DFT results

Formula & Symmetry & measured & Method & Result \\
\hline
CaHfO3 & P4mm & - & r²SCAN shifted to the HSE06 gap & refractive index at 589 nm (across c) 1.96; refractive index at 589 nm (along c) 1.95 \\
Cs₂NaBi & P6₃/mmc & - & r²SCAN+rVV10 shifted to the HSE06 gap & refractive index at 589 nm (across c) 2.73; refractive index at 589 nm (along c) 3.38 \\
ZrBr₄ (zirconium tetrabromide) & P2/c & - & r²SCAN+rVV10 shifted to the HSE06 gap & refractive index at 589 nm (at 35° from a) 2.11; refractive index at 589 nm (along b) 2.14; refractive index at 589 nm (at 54° from c) 2.23 \\
YSiF₇ & P2₁/c & - & r²SCAN shifted to the HSE06 gap & refractive index at 589 nm (perpendicular to the ab plane) 1.43; refractive index at 589 nm (along b) 1.44; refractive index at 589 nm (along a) 1.45 \\
Sr₃TaAs₃O & Pnma & - & r²SCAN+rVV10 shifted to the HSE06 gap & refractive index at 589 nm (along a) 2.78; refractive index at 589 nm (along b) 3.60; refractive index at 589 nm (along c) 3.68 \\
IrF4 & Fdd2 & - & r²SCAN shifted to the HSE06 gap & refractive index at 589 nm (along a) 3.08; refractive index at 589 nm (along b) 2.23; refractive index at 589 nm (along c) 2.19 \\
Cs₄PmAc₃S₈ & R3̄m & - & r²SCAN+rVV10 shifted to the HSE06 gap & refractive index at 589 nm (across c) 2.21; refractive index at 589 nm (along c) 2.13 \\
MnAl₂WO₈ & Cmmm & - & r²SCAN+U shifted to the HSE06 gap & refractive index at 589 nm (along a) 2.51; refractive index at 589 nm (along b) 2.23; refractive index at 589 nm (along c) 2.49 \\
CsAlH2 & Cmcm & - & r²SCAN shifted to the HSE06 gap & refractive index at 589 nm (along a) 2.05; refractive index at 589 nm (along b) 2.07; refractive index at 589 nm (along c) 2.74 \\
Cs₂BaU₂O₇ & I4/mmm & - & r²SCAN+U shifted to the HSE06 gap & refractive index at 589 nm (across c) 1.96; refractive index at 589 nm (along c) 2.02 \\
Tl2Mg(SO4)2·6H2O & P21/c & refractive index = 1.5836 (at 589 nm, middle principal value) & r²SCAN shifted to the HSE06 gap + spin-orbit coupling & refractive index at 589 nm (at 49° from c) 1.64; refractive index at 589 nm (along b) 1.65; refractive index at 589 nm (at 33° from a) 1.65 \\
K₃La₂PrS₆ & C2/m & - & r²SCAN+rVV10 shifted to the HSE06 gap & refractive index at 589 nm (at 34° from c) 2.15; refractive index at 589 nm (at 50° from a) 2.30; refractive index at 589 nm (along b) 2.30 \\
PaOSCl & R3m & - & r²SCAN shifted to the HSE06 gap + spin-orbit coupling & refractive index at 589 nm (across c) 2.81; refractive index at 589 nm (along c) 2.44 \\
MnPd₂O₆ & P3̄1m & - & r²SCAN+rVV10 shifted to the HSE06 gap & refractive index at 589 nm (across c) 3.27; refractive index at 589 nm (along c) 2.49 \\
Cs₂La₂HfS₆ & C2/m & - & r²SCAN+rVV10 shifted to the HSE06 gap & refractive index at 589 nm (perpendicular to the ab plane) 2.18; refractive index at 589 nm (along a) 2.35; refractive index at 589 nm (along b) 2.35 \\
AgCuCd₂F₈ & P1̄ & - & r²SCAN shifted to the HSE06 gap & refractive index at 589 nm (at 49° from b) 1.57; refractive index at 589 nm (at 44° from c) 1.71; refractive index at 589 nm (at 42° from b) 1.75 \\